First-principles data

At the PBE+D3(BJ) level, CdPTe3 (C2/m) shows a minimum first-shell coordination distance d_min of Cd of 2.999 Å and a longest Cd–neighbour distance in the first coordination sphere of 3.019 Å.
According to DFT (PBEsol), Mg5CdO6 (C2/m) has a minimum first-shell coordination distance d_min of Cd of 2.256 Å and a longest Cd–neighbour distance in the first coordination sphere of 2.285 Å.
According to DFT (r2SCAN), MgCd2Zn3O6 (Cm) has a minimum first-shell coordination distance d_min of Cd of 2.177 Å and a longest Cd–neighbour distance in the first coordination sphere of 2.214 Å.
According to DFT (PBE), Hf4PdCd (C2/m) has a minimum first-shell coordination distance d_min of Cd of 3.028 Å and a longest Cd–neighbour distance in the first coordination sphere of 3.250 Å.
At the DFT (PBEsol) level, Cd4S2SeTe (Cm) shows a minimum first-shell coordination distance d_min of Cd of 2.537 Å and a longest Cd–neighbour distance in the first coordination sphere of 2.767 Å.